Computed values

HfSi₂O₆ (No. 15), interstitial Cu / DFT (r2SCAN) / binding energy of one added Cu atom -3.79 eV / volume that one added Cu atom takes up 5.0 Å³ / change of the cell's net moment with one Cu atom added 1 μB
Zn₃Te₂Se (No. 9), interstitial Cu / r2SCAN+rVV10 (remark: may include the filling of a band) / binding energy of one added Cu atom -2.49 eV
TaNb₄C₄ (No. 87), interstitial Cu / DFT (r2SCAN) / binding energy of one added Cu atom -2.16 eV / volume that one added Cu atom takes up 10.9 Å³ / change of the cell's net moment with one Cu atom added 0.00 μB
ordered Cd₀.₈₇₅Zn₀.₁₂₅Te (No. 216), interstitial Cu / r2SCAN+rVV10 (remark: may include the filling of a band) / binding energy of one added Cu atom -2.12 eV
D022 TiAl3 (I4/mmm), interstitial Cu / DFT (r2SCAN) / binding energy of one added Cu atom -0.95 eV / volume that one added Cu atom takes up 16.0 Å³ / change of the cell's net moment with one Cu atom added 0.00 μB
α-SrSiO3 (C2/c), interstitial Cu / DFT (r2SCAN) / binding energy of one added Cu atom -3.59 eV / volume that one added Cu atom takes up 6.9 Å³ / change of the cell's net moment with one Cu atom added 1 μB
Cu₄Ge (No. 87), native Cu interstitial / DFT (r2SCAN) / binding energy of one added Cu atom -2.23 eV / volume that one added Cu atom takes up 21.3 Å³ / change of the cell's net moment with one Cu atom added 0.00 μB
perovskite YRuO₃, interstitial Cu / DFT (r2SCAN) (remark: may include the filling of a band) / binding energy of one added Cu atom -3.68 eV
Co3Pt5 (Cmmm), interstitial Cu / DFT (r2SCAN) (remark: with one Co atom pushed out of its site, with the framework broken) / binding energy of one added Cu atom -2.34 eV
ordered Cd₀.₅Zn₀.₅Te (No. 115), interstitial Cu / r2SCAN+rVV10 / binding energy of one added Cu atom -2.35 eV / volume that one added Cu atom takes up 17.9 Å³ / change of the cell's net moment with one Cu atom added 0.00 μB
V5Al2C3 (R-3m), interstitial Cu / DFT (r2SCAN) / binding energy of one added Cu atom -2.16 eV / volume that one added Cu atom takes up 11.3 Å³ / change of the cell's net moment with one Cu atom added 0.00 μB
EuMgPd (No. 62), interstitial Cu / DFT (r2SCAN) / binding energy of one added Cu atom -1.17 eV / volume that one added Cu atom takes up 18.1 Å³ / change of the cell's net moment with one Cu atom added 0.29 μB
Hf₅Si₄ (No. 92), interstitial Cu / DFT (r2SCAN) / binding energy of one added Cu atom -2.05 eV / volume that one added Cu atom takes up 13.3 Å³ / change of the cell's net moment with one Cu atom added 0.00 μB
MAX-phase V₂GaC, interstitial Cu / DFT (r2SCAN) / binding energy of one added Cu atom -1.98 eV / volume that one added Cu atom takes up 11.9 Å³ / change of the cell's net moment with one Cu atom added 0.00 μB
Fe4AlSi3 (P4/mmm), interstitial Cu / DFT (r2SCAN) (remark: with one Fe atom pushed out of its site, with the framework broken) / binding energy of one added Cu atom -6.69 eV
InZr4N3 (P63/mmc), interstitial Cu / DFT (r2SCAN) / binding energy of one added Cu atom -1.50 eV / volume that one added Cu atom takes up 8.1 Å³ / change of the cell's net moment with one Cu atom added 0.00 μB